Computed values

r²SCAN run on La4As3(110) surface (#220) finished: surface formation energy = 0.9 J/m^2
r²SCAN run on InMo3N5 (#157) finished: V/N = 11 Å³/atom